## Na3V(SO4)3 (P-1, no. 2)
r2SCAN+U results
E_above_hull: 0.0 meV atom⁻¹
D_calc: 2.88 g cm⁻³

## Y2MgRh4Ge3 (P-4m2, no. 115)
DFT-r2SCAN results
average Bader volume of Y: 15.5 Å3
average Bader volume of Mg: 5.7 Å3
average Bader volume of Rh: 22.1 Å3
average Bader volume of Ge: 17.5 Å3

## CsBa2Cr2H11 (I4/mmm, no. 139)
DFT-r2SCAN results
avg. spin mag. moment per Cr (own + induced): 3 μB

## Mg2CuSn (P21/m, no. 11)
DFT-r2SCAN results
d_NN(Cu–Sn): 2.67 Å
d_NN(Mg–Cu): 2.71 Å

## Gd2OS2 (P21/c)
DFT-r2SCAN results
G-modulus: 44.0 GPa
elastic modulus: 114 GPa
transverse contraction ratio: 0.30
D_calc: 6.55 g cm⁻³
B: 91.9 GPa
elastic anisotropy (universal index): 0.22

## RaNiAtO6 (C2, no. 5)
r2SCAN+U results
volume per atom: 16.0 Å³/atom

## Ca2Ni3PtP4 (P-4m2)
DFT-r2SCAN results
heat of formation: -0.88 eV atom⁻¹

## TiAlGe (Cmcm, no. 63)
DFT-r2SCAN results
position of the reflectivity dip: 410 nm
reflectance at the dip: 49 %

## ZrBr2 (R3m, no. 160)
r2SCAN+rVV10 results
ab-plane effective electron mass: 0.71 m_0
electron effective mass along c: 0.65 m_0

## Ti2Pd3 (Cmcm, no. 63)
DFT-r2SCAN results
L* value: 75
colour parameter a*: -3
colour coordinate b*: 1
CIE 1976 a,b chroma: 3

## CaLaZn4 (Imm2)
DFT-r2SCAN results
Zn–Zn nearest-neighbor distance: 2.62 Å
d_NN(Ca–Zn): 3.12 Å
d_NN(La–Zn): 3.14 Å

## VC10O6N3H8 (C2, no. 5)
r2SCAN+rVV10 shifted to the HSE06 gap results
refractive index n for 589 nm light polarised at 64° to the c axis: 1.70
refractive index n_b at 589 nm: 1.98
principal refractive index at 589 nm (23° from a): 2.01